Calculated properties

1. 4H-SiC (P63mc), Mg on Si's site next to Si on C's site, 4H polytype, charge +1, spin 1/2, on the hexagonal site of Si and the quasi-cubic site of C, about Cs symmetry, nucleus: Si with 4 C at 1.88 to 1.89 Å, 5.0 Å from the atom with the most spin, mean of 2 alike: DD-PBE0 on HSE06 geometries (remark: this charge is never the stable one; the isotropic part lacks core polarization) isotropic ²⁹Si hyperfine coupling a -14.7 MHz, axial ²⁹Si hyperfine coupling b (A∥ = a + 2b) -2.43 MHz
2. diamond cubic elemental silicon (No. 227), vacancy-Te pair (V_Si–Te_Si), charge 0, spin 1, about C3v symmetry, nucleus: Si with 4 Si at 2.35 to 2.37 Å, 2.37 Å from the atom with the most spin, mean of 6 alike: DD-PBE0 on HSE06 geometries (remark: the ground state is unsure; the isotropic part lacks core polarization) isotropic ²⁹Si hyperfine coupling a -9.46 MHz, axial ²⁹Si hyperfine coupling b (A∥ = a + 2b) -2.32 MHz